Simulation summary

Compound	Space group	Case	Method	Remark	Result
hafnium oxide	No. 29	tantalum replacing hafnium, net spin 1 μB at charge -4 and 0 μB at charge -5	HISS + one-dimensional multiphonon theory with HSE06 coupling	an unsure charge correction; the repulsion is overstated; such values missed their lab check badly, and real capture can be far faster	electron capture cross-section σn at 300 K via direct multiphonon emission, defect charge q = -4 before capture 1.1e-22 cm²
wurtzite gallium nitride	-	germanium replacing nitrogen, net spin 3 μB at charge +2 and 2 μB at charge +1, in a metastable form at charge +1	DD-r2SCAN + one-dimensional multiphonon theory with HSE06 coupling	the carrier changes its orbital on the way; such values missed their lab check badly, and real capture can be far faster	direct MPE hole capture cross section at 300 K (initial charge +1) 6.3e-19 cm²
4H-silicon carbide	No. 186	platinum replacing silicon, on the hexagonal site of Si, net spin 3 μB at charge -1 and 2 μB at charge -2	HISS + one-dimensional multiphonon theory with HSE06 coupling	from an extrapolated curve; such values missed their lab check badly, and real capture can be far faster	electron capture cross-section σn at 300 K via direct multiphonon emission, defect charge q = -1 before capture 7.5e-18 cm²
beta-silicon nitride	-	silver replacing silicon, net spin 3 μB at charge 0 and 2 μB at charge -1	HISS + one-dimensional multiphonon theory with HSE06 coupling	from an extrapolated curve; other routes probably dominate; such values missed their lab check badly, and real capture can be far faster	direct MPE hole capture cross section at 300 K (initial charge -1) 1.4e-15 cm²
IGZO	No. 10	lithium replacing zinc, with its cations ordered, net spin 2 μB at charge +1 and 1 μB at charge 0	DD-r2SCAN + one-dimensional multiphonon theory with HSE06 coupling	from an extrapolated curve; such values missed their lab check badly, and real capture can be far faster	direct MPE hole capture cross section at 300 K (initial charge 0) 1.3e-14 cm²